Calculated properties

La2Ti2O5Se2 in C2/m by r2SCAN meta-GGA → mean phonon frequency (La) 135 cm-1, mean phonon frequency (Ti) 294 cm-1, mean phonon frequency (O) 378 cm-1, mean phonon frequency (Se) 147 cm-1